Computed values

According to r2SCAN, glassy 48.9SrO–42.4SiO<sub>2</sub>–8.7Al<sub>2</sub>O<sub>3</sub> (mol%) (remark: a learned potential made the glass) has an energy of formation per atom of -3.171 eV/atom.